| formula | system | method | remark | result |
|---|---|---|---|---|
| a 3-atom Zn cluster on bare NiSi(010), in the setting Pnma, whose b is the shortest axis | lowest form found, including any reaction with the surface | r2SCAN+rVV10 | may include a change of the surface itself; it reacts with the surface, and a lower structure may well be missing; the thin slab distorts; the surface is metastable, as it has a lower form | minimum Zn-Zn interatomic distance in the cluster 2.95 Å; shortest adsorbate–Si(surface) distance 2.37 Å; total Bader charge of the cluster 0.82 e; net spin magnetization of the cluster by Hirshfeld partitioning 0.0 Bohr magnetons; cluster–substrate binding energy excluding the relaxation of the detached cluster (positive = bound) 5.92 eV |
| Zn_5 on ML 1T-SnS₂ | lowest-energy non-flat-lying structure | r2SCAN+rVV10 | - | minimum Zn-Zn interatomic distance in the cluster 2.42 Å; shortest adsorbate–S(surface) distance 2.33 Å; total Bader charge of the cluster 2.01 e; net spin magnetization of the cluster by Hirshfeld partitioning 0.0 Bohr magnetons; cluster–substrate binding energy excluding the relaxation of the detached cluster (positive = bound) 3.28 eV |